Simulation summary

Crystal & System & Functional & Remark & ³³S Fermi contact hyperfine coupling [MHz] & b(³³S) [A∥ = a + 2b] [MHz] \\
\hline
4H-SiC & Si monovacancy neighboring substitutional S on the C site (V_Si–S_C), 4H polytype, charge 0, spin 1, on the hexagonal site of C and the hexagonal site of Si, about Cs symmetry, nucleus: S with 3 Si at 2.16 to 2.17 Å, part of the defect, 3.04 Å from the atom with the most spin & PBEsol on HSE06 geometries & the isotropic part lacks core polarization & -5.12 & 0.06 \\
α-quartz SiO2 & substitutional S on the O site neighboring substitutional Ge on the Si site (S_O–Ge_Si), charge +1, spin 1/2, about C1 symmetry, nucleus: S with 1 Si at 2.18 Å and 1 Ge at 2.25 Å, part of the defect and with the most spin & PBEsol on HSE06 geometries & the isotropic part lacks core polarization & 19.1 & 69.9 \\
baddeleyite-type HfO2 & substitutional Zr on the Hf site neighboring substitutional S on the O site (Zr_Hf–S_O), charge -1, spin 1/2, on the O site with 3 Hf at a mean 2.08 Å, about C1 symmetry, nucleus: S with 3 Hf at 2.37 to 3.06 Å, 1 Zr at 2.40 Å and 2 O at 2.68 to 2.70 Å, part of the defect, 2.4 Å from the atom with the most spin & hybrid DFT (HSE06) & the isotropic part lacks core polarization & -5.32 & 0.33 \\